Simulation summary

Task: estimate the r2SCAN result for Er2Mn3Rh4B6 (#166).
Answer: G-modulus 82 GPa and Young's modulus 210 GPa

Q: What does r2SCAN+rVV10 give for Ag2MnSnTe4 (#121)?
A: The ρ_calc is 5.77 g cm⁻³, the decomposition energy ΔE_d (compound minus competing phases) is 44 meV/atom and the cohesion energy is 3.13 eV per atom.

Q: What does r2SCAN+U give for Ni2NbO5 (#13)?
A: The site magnetic moment (max.) is 1.71 μB, the spontaneous magnetization is 0.00 T and the FM stabilisation energy against the most favourable competing order is -34 meV per magnetic atom.

Q: What does HSE06 give for chalcopyrite ZnGeSb2?
A: The computed direct gap E_g^dir is 0.51 eV.

Task: estimate the r2SCAN result for Rh3F4 (#147).
Answer: heat of formation -1.29 eV per atom

Q: What does r2SCAN give for NiTi6N7 (#148)?
A: The heat of formation is -1.64 eV per atom.

Q: What does r2SCAN+rVV10 give for CoHfS3 (#62)?
A: The mean atomic volume is 20.2 Å³/atom.

Task: estimate the r2SCAN+rVV10 result for BeAlAsTe (#160).
Answer: heat of formation -0.52 eV per atom

Q: What does r2SCAN give for Co3Ni4Pd (10-11) (#166)?
A: The surface energy σ is 1.95 J/m².

Q: What does r2SCAN give for Zr2SbP (#194)?
A: The ρ_calc is 6.53 g cm⁻³, the decomposition energy ΔE_d (compound minus competing phases) is -103 meV/atom, the cohesion energy is 5.62 eV per atom and the DOS(E_F) is 0.25 per eV per atom.

Task: estimate the r2SCAN result for MnAlB4 (P6/mmm).
Answer: mean atomic volume 8.4 Å³/atom

Q: What does r2SCAN give for AuAl (#12)?
A: The G-modulus is 35 GPa and the Young's modulus is 94 GPa.

Task: estimate the r2SCAN result for Mn3Al2Si4 (#63).
Answer: bulk modulus K 134 GPa

Q: What does r2SCAN give for CoNi (#187)?
A: The mean atomic volume is 10.6 Å³/atom.

Task: estimate the derived from the filling of voids (a learned potential's choice of filling) result for TiSe2 (P-31m) (element: Mg).
Answer: gravimetric capacity when filled with Mg 84 mAh/g

Q: What does r2SCAN give for copper disulfide (100) (#12)?
A: The work function Φ is 5.30 eV.

Q: What does r2SCAN give for FeCo2Rh2 (111) (#83) (remark: perhaps lowered by a distortion)?
A: The surface energy σ is 2.26 J/m².

Q: What does r2SCAN give for SrCu2RhN3 (#6) (remark: the magnetic order is undecided)?
A: The net spin moment is 0.01 μ_B/atom.

Q: What does r2SCANh give for FeMoO3 (C2/m)?
A: The site magnetic moment (max.) is 3.62 μB and the spontaneous magnetization is 0.00 T.

Task: estimate the r2SCAN result for hcp cobalt (10-11) (#194).
Answer: work function Φ 4.76 eV
Experiment gives Co (P63/mmc) a work function of 5 eV (approximate mid-value of reported values).

Q: What does r2SCAN+rVV10 give for CsBaBi (#62)?
A: The net spin moment is 0.00 μ_B/atom.

Q: What does r2SCAN give for the (111) surface of Mn4Ga3Ge (P4/mmm)?
A: The surface energy σ is 1.24 J/m².

Task: estimate the r2SCAN+rVV10 result for Cu2SnO5 (#15).
Answer: mean atomic volume 10.6 Å³/atom

Task: estimate the r2SCAN result for Mo6AgC (#99).
Answer: net spin moment 0.00 μ_B/atom